First-principles data

crystal & symmetry & method & result \\
\hline
francium rubidium hydride FrRb$_2$H$_3$ & P$\bar{3}$m1 & r2SCAN+rVV10 & rubidium 4p occupation number per atom 6.0; occupied Rb 4p band center relative to the valence band maximum -10.71 eV; hydrogen 1s occupation number per atom 1.6; occupied H 1s band center relative to the valence band maximum -0.68 eV \\
C$_7$H$_4$N$_2$O$_2$S$_2$ & P2$_1$/c & r2SCAN+rVV10 & hull distance 376 meV atom⁻¹; crystal binding energy relative to isolated atoms 5.02 eV per atom; calculated density 1.79 g/cm^3 \\
calcium platinum phosphide CaPtP & I4$_1$md & r²SCAN & imaginary part of the dielectric constant due to interband transitions at 0.5 eV 48; imaginary part of the dielectric constant due to interband transitions at 0.75 eV 12; imaginary part of the dielectric constant due to interband transitions at 1 eV 6.9; imaginary part of the dielectric constant due to interband transitions at 1.25 eV 18; imaginary part of the dielectric constant due to interband transitions at 1.5 eV 12; imaginary part of the dielectric constant due to interband transitions at 2 eV 16 \\
Y$_2$RuAu intermetallic & P4/mmm & r²SCAN & Y-site V$_{zz}$ 2.52 ×10²¹ V/m²; η$_Q$(Y) 0.71; Ru-site V$_{zz}$ -7.22 ×10²¹ V/m²; η$_Q$(Ru) 0.00; magnitude of C$_Q$(Ru) 80.3 MHz; highest ν$_{NQR}$(Ru) 24.1 MHz \\